DFT results

Q: What does DFT (PBEsol) give for triclinic CsLiTeBrCl5 (P1)?
A: The ΔE_f is -1.26 eV/atom.

Task: estimate the r2SCAN+SOC result for trigonal Zn2Hg4Se5Te (P3m1) (+3% (10-10) biaxial strain).
Answer: average volume per atom 28.7 Å^3/atom

Task: estimate the HSE06 hybrid DFT result for orthorhombic Tl2H2I3Br (Fmm2) (-1% (001) biaxial strain).
Answer: computed direct gap E_g,dir 2.829 eV

Task: estimate the DFT (PBEsol) result for rhombohedral SrAg2Ga (R-3m).
Answer: lowest q = 0 optical phonon frequency ν_opt (minus sign if imaginary) 46.89 1/cm

Q: What does PET-MAD-S 1.6+D3(BJ) (machine-learned potential) give for cubic KNa3TiS4 (P-43m)?
A: The G_H is 4.33 GPa, the VRH-averaged elastic modulus E is 12.00 GPa, the elastic stiffness constant C11 is 34.39 GPa, the elastic stiffness constant C12 is 9.55 GPa, the elastic stiffness constant C44 is 1.73 GPa and the Poisson's ratio (Hill) is 0.388.

Task: estimate the optB88-vdW result for monoclinic CsSiH2 (C2).
Answer: computed band gap E_g 2.12 eV

Q: What does r2SCAN meta-GGA give for tetragonal BeAg2SnTe4 (I-42m) (shear strain of +2.25% between the [100] and [001] directions)?
A: The near-Fermi-level density of states (DOS, window half-width ≈ 0.2 eV) is 0.096 states/eV per atom, the strain energy per atom is 1.057 meV atom⁻¹ and the shearing stress is 0.501 GPa.

Task: estimate the SevenNet-l3i5 (machine-learned potential) result for Ag2ZnPbTe4 (I-42m).
Answer: average volume per atom 34.4 Å^3/atom

Task: estimate the r2SCAN+D3(BJ) result for InGa2Al2P3Sb2 (Cm).
Answer: average volume per atom 24.1 Å^3/atom

Task: estimate the r2SCAN+D3(BJ) result for ScZnGaO4 (Imma).
Answer: electron effective mass m* 0.31 mₑ

Task: estimate the WC result for triclinic ordered BaTe0.5SeS0.5 (P1) (remark: doubtful: it includes the strain energy of another functional's geometry).
Answer: ΔE_f -1.34 eV/atom

Task: estimate the DFT (PBEsol) result for trigonal lithium indate (P3m1) (remark: without LO-TO splitting).
Answer: highest Γ-point phonon frequency 581 1/cm

Q: What does MACE-MPA-0+D3(BJ) (machine-learned potential) give for GaSBr (Pmn21)?
A: The average volume per atom is 26.5 Å^3/atom.

Q: What does OFR2 give for orthorhombic dititanium monoxide (Cmcm) (remark: doubtful: it includes the strain energy of another functional's geometry)?
A: The ΔE_f is -1.87 eV/atom.

Task: estimate the PET-OMat-S+D3(BJ) (machine-learned potential) result for orthorhombic YInS3 (Cmc2_1) (with the lattice vectors of ScInS3) (remark: without LO-TO splitting).
Answer: highest Γ-point phonon frequency 380 1/cm

Q: What does DFT (PBEsol) give for NiAs-type beryllium telluride (P6_3/mmc)?
A: The near-Fermi-level density of states (DOS, window half-width ≈ 0.2 eV) is 0.161 states/eV per atom, the Fermi-surface average of v_F is 5.864 10⁵ m/s and the relative energy vs. the sphalerite-type polymorph is 422.2 meV atom⁻¹.

Task: estimate the MACE-MPA-0 (machine-learned potential) result for TiGaB (P-6m2) (-1% biaxial strain in the (0001) plane).
Answer: strain energy per atom 4.031 meV atom⁻¹ and direction-averaged in-plane stress σ_ip (positive for tension) -5.376 GPa

Task: estimate the HSE06 hybrid DFT result for cubic Nb2TaMo (Fm-3m).
Answer: ΔE_f -0.04 eV/atom

Task: estimate the DFT-LDA result for hexagonal Zr4SiC2Sb (P-6m2) (remark: doubtful: it includes the strain energy of another functional's geometry).
Answer: ΔE_f -0.89 eV/atom

Q: What does DFT (PBEsol) give for trigonal MgAu2ZnAl (P3m1)?
A: The electron-phonon resistivity at 300 K is 8.0 μΩ cm.

Q: What does SOGGA give for tetragonal Ti3MoNi2 (P4/mmm)?
A: The average volume per atom is 13.8 Å^3/atom.

Q: What does DFT (PBEsol) give for rhombohedral LuZnPO (R-3m)?
A: The lowest q = 0 optical phonon frequency ν_opt (minus sign if imaginary) is 79.67 1/cm.

Q: What does r2SCAN+D3(BJ) give for rhombohedral ordered In0.75Ga0.25Se (R3m) (+1.5% (0001) biaxial strain)?
A: The strain energy per atom is 3.489 meV atom⁻¹ and the direction-averaged in-plane stress σ_ip (positive for tension) is 1.289 GPa.

Q: What does r2SCAN meta-GGA give for WCo (Pmma) (+1.5% biaxial strain in the (001) plane, other dimensions held)?
A: The near-Fermi-level density of states (DOS, window half-width ≈ 0.2 eV) is 0.840 states/eV per atom, the Fermi-surface average of v_F is 3.848 10⁵ m/s and the direction-averaged in-plane stress σ_ip (positive for tension) is 10.08 GPa.

Q: What does PET-OMat-S (machine-learned potential) give for tetragonal BeZn2HgTe4 (P-42m)?
A: The elastic stiffness constant C44 is 28.82 GPa, the Poisson's ratio (Hill) is 0.289, the longitudinal wave speed c_L in a polycrystal is 3.463 km/s, the polycrystalline shear wave velocity is 1.887 km/s and the Debye temperature derived from elastic moduli is 203.2 K.

Q: What does PET-OMat-S+D3(BJ) (machine-learned potential) give for triclinic diphosphorus trisulfide (P-1) (with the lattice vectors of As2S3)?
A: The highest phonon frequency at q = 0 for the cell used in the calculation is 475.1 1/cm.

Task: estimate the MACE-MPA-0 (machine-learned potential) result for tetragonal MgScGe2 (P4/mmm).
Answer: lowest q = 0 optical phonon frequency ν_opt (minus sign if imaginary) 96.93 1/cm

Q: What does PET-MAD-S 1.6 (machine-learned potential) give for SrAu2GaSn (I-4m2) (remark: without LO-TO splitting)?
A: The highest Γ-point phonon frequency is 155 1/cm.

Task: estimate the DFT (PBEsol) result for Rb3YBr6 (R-3).
Answer: average volume per atom 40.1 Å^3/atom

Task: estimate the HSE06 hybrid DFT result for trigonal SrMoF6 (P312) (+0.8% (11-20) biaxial strain).
Answer: net magnetization 0.25 Bohr magnetons per atom

Q: What does PET-OMat-S (machine-learned potential) give for YNbO4 (P2/c)?
A: The bulk modulus is 142 GPa.

Task: estimate the PET-OMat-S (machine-learned potential) result for orthorhombic MgScZn4 (Pmmm).
Answer: bulk modulus 65 GPa